{"compound": "amorphous SiO₂ capped with amorphous HfO₂", "system": "Si atom (bonded to 3 O at 1.69 to 1.78 Å; 1.5 Å from the defect's centre; 2.1 Å into the amorphous SiO2 from the interface) at an O vacancy (charge -1; spin moment 1 μB; 3.1 Å into the amorphous SiO2 from the interface) in a stack", "method": "HSE06 ΔSCF", "remark": "atoms' shifts narrowly missed their lab check; one small model of the interface; the mean of any spin-split line; the frozen core made Si's shifts 12% too large in test molecules; not converged with the cell's size", "ΔEB(Si 2p) referenced to the average line position inside the a-SiO₂ layer without the defect [eV]": -2.15}
{"compound": "clean amorphous InGaZnO₄", "system": "surface O atom (bonded to In, and to C and Al of the adsorbate; 0.7 Å above the adsorbate-free surface's top heavy atom) beside reacted AlMe2Cl (split into CH3AlCl (on O) and CH3 (on O)), surface coverage 0.86 nm⁻²", "method": "HSE06 ΔSCF on r2SCAN+rVV10 geometries", "remark": "its lab check passed, but had no case like this; one small patch, and a learned potential made the glass; other products may be lower", "binding energy Eb of the oxygen 1s level with respect to the vacuum level of the surface without adsorbates (calibrated to one measured line) [eV]": 538.19, "O 1s binding energy shift relative to the substrate peak [eV]": 2.14}
{"compound": "gaseous Ru(chd)(CO)", "system": "name: carbonyl(1,3-cyclohexadiene)ruthenium", "method": "B2GP-PLYP-D3(BJ)//ωB97X-D3(BJ)", "remark": "not checked against measurements", "vertical ionization energy [eV]": 7.51, "adiabatic ionization energy [eV]": 6.95, "vertical electron affinity [eV]": 0.57, "electron affinity E(optimized neutral) − E(optimized anion) [eV]": 0.81, "anion VDE [eV]": 0.91}
{"compound": "low-quartz SiO₂(0001), initially bare with surface Si-O-Si linkages, after 7.0 O per square nanometer are each substituted with 2 F", "system": "1.44 nm² surface cell", "method": "HSE06//r2SCAN+rVV10", "remark": "a rebuilt layer, which a real surface needn't reach", "vacuum level offset between the modified and unmodified surfaces (modified minus unmodified), referenced to the bulk-like region of the slab [eV]": 0.65}
{"compound": "gaseous FeCl3⁻", "system": "quintet, anion of: iron trichloride", "method": "ωB97X-D3(BJ)", "Hirshfeld partial charge on iron [e]": 0.21, "Hirshfeld atomic charge of each Cl [e]": -0.40, "Hirshfeld spin population on the Fe atom": 3.61, "Hirshfeld Nα − Nβ for each Cl atom": 0.13}
{"compound": "reaction Ta(N(CH3)2)2* → Ta(CH3NCH2)(N(CH3)2)* + H* on Si-terminated TaSi2(10-12)", "method": "r2SCAN+rVV10//rev-vdW-DF2", "remark": "the same calculation in rev-vdW-DF2 missed its lab check; the barrier may be too low, as DFT didn't follow the whole path", "intrinsic activation energy of the surface step, from the adsorbed reactant [eV]": 1.26}
{"compound": "amorphous In-Ga-Zn-O (In:Ga:Zn = 1:3:6)", "system": "O atom (bonded to 4 Zn at 1.90 to 1.98 Å), melt-quench model no. 2, without defects", "method": "r2SCAN with semicore states", "remark": "such values missed their lab check; a learned potential made the glass", "C_Q(¹⁷O) [MHz]": 1.86}
{"compound": "single interstitial Co atom in a-SiOCN:H with 11% H", "system": "in the +2 charge state, mean over the most stable site of each cell", "method": "r2SCAN meta-GGA", "remark": "the glass is a bond-switching model", "Bader charge of Co [e]": 1.27, "spin moment of the whole cell (N↑ − N↓) [Bohr magnetons]": 3}
{"compound": "gaseous BMeI2", "system": "name: diiodo(methyl)borane", "method": "ωB97M-V//ωB97X-D3(BJ)", "remark": "not checked against measurements", "first adiabatic ionization energy (cation relaxes to a rearranged structure) [eV]": 9.09, "vertical electron affinity [eV]": 0.25, "electron affinity E(optimized neutral) − E(optimized anion) [eV]": 0.69, "anion VDE [eV]": 1.54}
{"compound": "bare m-HfO₂(001) + 5.7 HCl(ads)/nm² in a rearranged geometry", "system": "1.05 nm² surface cell", "method": "HSE06//r2SCAN+rVV10", "remark": "a rebuilt layer, which a real surface needn't reach", "E_VBM − E_vac for the upper half of the slab [eV]": -8.21, "LUMO level of the upper half of the slab relative to vacuum [eV]": -2.83}
{"compound": "polar orthorhombic (Pca21) Hf0.5Zr0.5O2 with Bi on 12.5% of the cation sites and compensating vacancies on 3.12% of the O sites", "system": "stress-free, one quasi-random Hf14Zr14Bi4O62 cell, single domain, axis 1 the long one and 3 along the polarization as counted from fluorite", "method": "DFT (PBEsol)", "remark": "not checked against measurements", "d33 [pm/V]": -3.6, "d31 [pm/V]": -4.5, "d32 [pm/V]": -4.7, "d15 [pm/V]": -12.6, "d24 [pm/V]": 9.3, "film piezoelectric modulus d33,f under substrate clamping, along c [pm/V]": -6.37}
{"compound": "formation of the SiHFCl⁺/F⁻ ion pair in electron collisions with free SiHF₂Cl molecules", "method": "r2SCAN-D4//ωB97X-D3(BJ)", "remark": "not checked against measurements", "thermodynamic energy threshold E_thr at 0 K [eV]": 11.55}
{"compound": "Ge", "space_group": "Fd3̄m, No. 227", "system": "one-dimensional strain normal to (110), laterally clamped", "method": "DFT (PBEsol)", "true stress at 1.2% elongation [GPa]": 1.59, "true stress at 3% elongation [GPa]": 3.72, "true stress at 6% elongation [GPa]": 6.81, "true stress at 9% elongation [GPa]": 9.20, "true stress at 12% elongation [GPa]": 11.0, "true stress at 15% elongation [GPa]": 12.6}
{"compound": "a-Al₂O₃ (7.2 OH/nm²)", "system": "reaction AlMe3 → AlMe2* + Me* (AlMe3 = trimethylaluminium) at a full inhibitor layer of bis(dimethylamino)dimethylsilane (bound by SiMe2(NMe2)2 + H* → SiC4H12N* + C2H7N; 1.8 per nm²), less one molecule per cell,, A = 1.11 nm², P = 10 Pa", "method": "transition-state theory on r2SCAN+rVV10", "remark": "not checked against measurements; one patch of a glass that a learned potential made; the product can fall back, so it assumes a further step that takes 1 s; the slab has a lower form; with estimated vibrations", "base-10 logarithm of the per-site net rate in s⁻¹ at 150 °C, assuming no competing reactions": 0.6, "base-10 logarithm of the per-site net rate in s⁻¹ at 250 °C, assuming no competing reactions": 0.4, "base-10 logarithm of the per-site net rate in s⁻¹ at 350 °C, assuming no competing reactions": -0.5}
{"compound": "wurtzite Al₀.₆₇Sc₀.₃₃N alloyed with B at 8.33% of the cation sites", "system": "biaxially strained (-1%) (0001) film, single Al₂₈Sc₁₆B₄N₄₈ SQS, coherent polarization reversal through the layered hexagonal phase", "method": "r2SCAN+rVV10", "remark": "this method missed its lab check; real films switch at far lower fields", "Ec,int from the path's maximum slope, forward direction [MV/cm]": 22.4, "intrinsic switching field from the maximum slope of the energy path, backward [MV/cm]": 38.3}
{"compound": "gas-phase protolysis MoO2Cl2 + (CH3)2NNH2 → MoO2(CH3N(CH3)NH)Cl + HCl", "method": "transition-state theory with Eckart tunneling on CCSD(T)//ωB97X-D3(BJ)", "remark": "the same calculation in ωB97M-V missed its lab check on rates; its basis overbinds saddles with such heavy atoms, so the barrier is probably too low", "log10 k at 100 °C (high-pressure limit, k in cm³ molecule⁻¹ s⁻¹)": -17.0, "log10 k at 200 °C (high-pressure limit, k in cm³ molecule⁻¹ s⁻¹)": -16.7, "log10 k at 300 °C (high-pressure limit, k in cm³ molecule⁻¹ s⁻¹)": -16.5, "log10 k at 400 °C (high-pressure limit, k in cm³ molecule⁻¹ s⁻¹)": -16.3}
{"compound": "anatase-phase TiO₂ in which cerium replaces 4 of the titanium atoms in 8 formula units", "system": "one SQS realization, zero-stress geometry, s.g. P21, axes in the parent anatase setting with a ≤ b", "method": "DFT-LDA", "remark": "not checked against measurements; the anatase cell is probably only metastable; the anatase cell is partly reconstructed; functionals disagree on how polar it is; one mode may be slightly unstable; includes local shifts around the defects", "average a-axis polar displacement of titanium atoms [Å]": 0.152, "avg. Ti polar shift ∥ b [Å]": 0.152, "mean Ti polar displacement along the c axis [Å]": 0.000, "ionic polarization calculated from formal charges [μC/cm2]": 4.2}
{"compound": "cation-deficient wurtzite Al₀.₆₇Sc₀.₃₃N with 2.08% of cation sites vacant to compensate Ti on 6.25% of cation sites", "system": "σ = 0, Al₂₈Sc₁₆Ti₃N₄₈ SQS (one configuration), homogeneous P reversal, wurtzite → h-BN-like → inverted wurtzite", "method": "r2SCAN meta-GGA", "remark": "not checked against measurements", "polarisation switching barrier [meV per formula unit]": 50.3, "energy difference between the reversed and initial states at fixed dopant positions [meV per formula unit]": 9.0, "Psp (half the switching charge along c) [μC/cm2]": 92.6}
{"compound": "substitutional O₂ on the Se site in a freestanding 2H-MoSe₂ monolayer", "method": "r2SCAN+rVV10", "ground-state charge for electron chemical potential at midgap [e]": 0.00}
{"compound": "the gas-phase insertion SiH2Cl2 + SiCl2 → SiHCl2SiHCl2", "method": "PW6B95-D3(BJ)//ωB97X-D3(BJ)", "remark": "the same calculation in ωB97M-V missed its lab check on activation energies", "ΔH‡ (298 K, singlet path, vs. separated reactants) [kJ mol⁻¹]": 60.6}
{"compound": "amorphous In-Ga-Zn oxide (In:Ga:Zn = 3:2:1)", "system": "O atom (neighbours Ga at 1.96 Å (which has 5 O), Ga at 1.97 Å (5 O), In at 2.21 Å (4 O), In at 2.28 Å (6 O); 3.82 Å from the defect) at an O vacancy holding one H (charge 0; as H on metal; the missing O was bonded to 1 In, 1 Ga and 1 Zn; nearest metals Ga at 1.9 Å, In at 2.0 Å, Zn at 2.3 Å, In at 2.8 Å and Ga at 3.0 Å)", "method": "HSE06 on r2SCAN geometries", "remark": "a learned potential made the glass; it may ionize in a larger cell; this form is never the stable one in HSE06", "s-projected atomic spin population (PAW sphere) [electrons]": 0.008, "α minus β p-electron population in the atom's PAW sphere [electrons]": 0.050}
{"compound": "bromellite (BeO)", "system": "Hᵢ defect, most favourable atomic arrangement for each defect charge", "method": "r2SCAN meta-GGA", "remark": "not checked against measurements", "(+/-) transition level above the valence band [eV]": 4.65, "pressure derivative of the (+1/-1) level position above the valence-band maximum [meV/GPa]": 6, "pressure coefficient of EC − ε(+1/-1) [meV/GPa]": 43}
{"compound": "w-AlN", "system": "B_Al-Li_Al complex, most favourable atomic arrangement for each defect charge", "method": "HSE06 hybrid DFT", "remark": "not checked against measurements", "ΔEf (q = 0) at a hydrostatic volume change ΔV/V0 = -1.5% [meV]": -125, "ΔEf (q = 0) at a hydrostatic volume change ΔV/V0 = +1.5% [meV]": 110, "E_form(ε_biax = -2%) − E_form(ε_biax = 0), (001) plane, q = 0 [meV]": -192, "E_form(ε_biax = +2%) − E_form(ε_biax = 0), (001) plane, q = 0 [meV]": 90, "ΔE_form (-1% strain, uniaxial stress ∥ [100], q = 0, most stable orientation) [meV]": -51, "ΔE_form (+1% strain, uniaxial stress ∥ [100], q = 0, most stable orientation) [meV]": 2}
{"compound": "Cu4/4H-SiC(0001):H (one H on each top-layer Si)", "system": "most stable configuration found, no reaction with the surface", "method": "HSE06+D3(BJ)//r2SCAN+rVV10", "remark": "the same calculation in r2SCAN+rVV10 missed its lab check; rests on an intact structure that is metastable against reacting with the surface; the heaped form may be barely stable, or a saddle", "average adatom–adatom binding energy per atom of the cluster, isolated-adatom reference (positive = attractive) [eV]": 1.24, "average energy per atom needed to remove all atoms of the cluster from the surface to vacuum as free atoms [eV]": 1.70, "fragmentation energy, N → 2 + 2 atoms, both fragments adsorbed [eV]": 1.28}
{"compound": "the gas-phase silylation CoCp(CO)2 + SiH4 → Co(SiH3)(CO)2 + CpH", "method": "transition-state theory with Eckart tunneling on r2SCAN-D4//ωB97X-D3(BJ)", "remark": "not checked against measurements; needs a change of spin, so may be far slower", "base-10 logarithm of the bimolecular rate constant in cm³ molecule⁻¹ s⁻¹ for the triplet path at 100 °C in the high-pressure limit": -38.5, "base-10 logarithm of the bimolecular rate constant in cm³ molecule⁻¹ s⁻¹ for the triplet path at 200 °C in the high-pressure limit": -31.5, "base-10 logarithm of the bimolecular rate constant in cm³ molecule⁻¹ s⁻¹ for the triplet path at 300 °C in the high-pressure limit": -27.1, "base-10 logarithm of the bimolecular rate constant in cm³ molecule⁻¹ s⁻¹ for the triplet path at 400 °C in the high-pressure limit": -24.5}
{"compound": "bare NiAl(110)", "system": "O atom (bonded to C, and to Al of the surface; one of 2 alike) of intact adsorbed Cr(CO)6, coverage 1.08 per nm²", "method": "r2SCAN ΔSCF on r2SCAN+rVV10 geometries", "remark": "not checked against measurements; at best metastable, as a reacted form is lower", "O 1s binding energy plus the adsorbate-free surface's work function minus the 1s binding energy of O bonded to C in gaseous Cr(CO)₆ [eV]": -3.43, "initial-state contribution to the O 1s core-level shift relative to O bonded to C in gas-phase Cr(CO)₆, with the work function of the adsorbate-free surface added [eV]": -0.51, "screening term in ΔEB(O 1s) relative to C-bound O in Cr(CO)₆(g), with the adsorbate-free work function φ added to the Fermi-referenced EB [eV]": -2.92}
{"compound": "reaction ring-C6* → chain-C6* on Al/Sc-terminated Al3Sc(111)", "system": "chain-C6: a chain of bare carbon atoms, ring-C6: a ring of bare carbon atoms", "method": "rev-vdW-DF2", "breaking C–C bond length in the transition state [Å]": 2.19, "magnitude of the TS imaginary frequency with the slab atoms held fixed [cm-1]": 432, "net QTAIM charge on the adsorbate in the transition state [e]": -4.21, "E_ZPE(TS) − E_ZPE(IS) [eV]": -0.10}
{"compound": "isolated neutral Ti–Re atom pair", "system": "lowest-energy electronic solution found, vs. two non-interacting atoms", "method": "scalar-relativistic ωB97M-V", "remark": "not checked against measurements; lacks spin-orbit coupling, which matters here", "interaction energy ΔE_int at 1 Å [eV]": 126.7, "interaction energy ΔE_int at 1.1 Å [eV]": 74.52, "interaction energy ΔE_int at 1.2 Å [eV]": 42.86, "interaction energy ΔE_int at 1.3 Å [eV]": 23.50, "interaction energy ΔE_int at 1.4 Å [eV]": 11.95, "interaction energy ΔE_int at 1.5 Å [eV]": 5.398}
{"compound": "MoCl5 adsorbed on Mo(110) precovered with 10.7 O per nm²", "system": "1.12 nm² cell", "method": "optB88-vdW//rev-vdW-DF2", "remark": "the same calculation in rev-vdW-DF2 missed its lab check on clean surfaces; the layer rearranges into a higher form than its reference, and a lower one may exist; it may split as it lands; the layer has a lower arrangement that the search missed", "adsorption energy, with more negative values meaning stronger binding [eV]": -2.71}
{"compound": "gas-phase ion-pair formation e⁻ + Bi(vinyl)3 → Bi(vinyl)2⁺ + C2H3⁻ + e⁻", "method": "ωB97M-V//ωB97X-D3(BJ)", "remark": "not checked against measurements", "thermodynamic energy threshold E_thr at 0 K [eV]": 8.69}
{"compound": "the gas-phase dissociation ZnMe(OEt) → Zn(OEt) + CH3", "method": "B2GP-PLYP-D3(BJ)//ωB97X-D3(BJ)", "remark": "not checked against measurements", "BDE at 0 K [eV]": 3.14}
{"compound": "O-precovered Ru(0001) (0.25 ML, hcp sites, 2×2)", "system": "S atom (bonded to 3 O and C) of intact adsorbed MeSO3H, surface coverage 0.99 nm⁻²", "method": "PBEsol ΔSCF on r2SCAN+rVV10 geometries", "remark": "its lab check passed, but had no case like this; at best metastable, as a reacted form is lower", "S 2p3/2 core-level binding energy (CLBE, Fermi-level reference, aligned to one measured peak) [eV]": 167.98}